When hydrogen interstitial defect in a-In-Ge-O, In/Ge = 5/1 (155-atom sample no. 1, Fermi level at the conduction band minimum, against ½H2) is calculated with r²SCAN (remark: a learned potential made the glass; the activation energy is too high, to judge by measurements on In-Ga-Zn oxides), the lowest formation energy plus long-range migration barrier (charge +1) is -0.26 eV. When hydrogen interstitial defect in a-In-Zn-O, In/Zn = 2/1 (168-atom sample no. 8, Fermi level at the conduction band minimum, against ½H2) is calculated with DD-PBE0 (remark: a learned potential made the glass; the activation energy is too high, to judge by measurements; corrected for the glass's own relaxation), the lowest formation energy plus long-range migration barrier (charge +1) is 0.07 eV. We ran HSE06 (relaxed in HSE06) on H_i in a-In-Ga-Zn-O (In:Ga:Zn = 3:1:1) (168-atom sample no. 8, Fermi level at the conduction band minimum, against ½H2) (remark: a learned potential made the glass; the activation energy is too high, to judge by measurements) and found that its lowest formation energy plus long-range migration barrier (charge +1) is -0.04 eV. We ran DD-PBE0 on H_i in a-In-Sn-Zn-O (In:Sn:Zn = 1:1:1) (150-atom sample no. 3, Fermi level at the conduction band minimum, against ½H2) (remark: a learned potential made the glass; the activation energy is too high, to judge by measurements on In-Ga-Zn oxides) and found that its lowest formation energy plus long-range migration barrier (charge +1) is 0.14 eV. We ran HISS on interstitial H in amorphous In-Ga-Zn oxide (In:Ga:Zn = 4:2:3) (168-atom sample no. 2, Fermi level at the conduction band minimum, against ½H2) (remark: a learned potential made the glass; the activation energy is too high, to judge by measurements) and found that its lowest formation energy plus long-range migration barrier (charge +1) is 0.48 eV. When H_i in a-In-Ga-Mg-O (In:Ga:Mg = 1:1:1) (154-atom sample no. 1, Fermi level at the conduction band minimum, against ½H2) is calculated with DD-PBE0 (remark: a learned potential made the glass; the activation energy is too high, to judge by measurements on In-Ga-Zn oxides; corrected for the glass's own relaxation), the lowest formation energy plus long-range migration barrier (charge +1) is 1.14 eV. We ran HSE06 (relaxed in HSE06) on interstitial H in amorphous In-Zn oxide (In:Zn = 1:3) (153-atom sample no. 3, Fermi level at the conduction band minimum, against ½H2) (remark: a learned potential made the glass; the activation energy is too high, to judge by measurements) and found that its lowest formation energy plus long-range migration barrier (charge +1) is -0.15 eV. We ran r²SCAN on H_i in a-In-Ga-Zn-O (In:Ga:Zn = 1:2:1) (mean over samples, Fermi level at the conduction band minimum, against ½H2) (remark: a learned potential made the glass; the activation energy is too high, to judge by measurements) and found that its lowest formation energy plus long-range migration barrier (charge +1) is 0.22 eV. We ran r²SCAN on hydrogen interstitial defect in a-In-W-O, In/W = 5/1 (165-atom sample no. 5, Fermi level at the conduction band minimum, against ½H2) (remark: a learned potential made the glass; the activation energy is too high, to judge by measurements on In-Ga-Zn oxides) and found that its lowest formation energy plus long-range migration barrier (charge +1) is 0.20 eV. When hydrogen interstitial defect in a-In-Si-O, In/Si = 14/1 (mean over samples, Fermi level at the conduction band minimum, against ½H2) is calculated with HISS (remark: a learned potential made the glass; the activation energy is too high, to judge by measurements on In-Ga-Zn oxides), the lowest formation energy plus long-range migration barrier (charge +1) is 0.14 eV.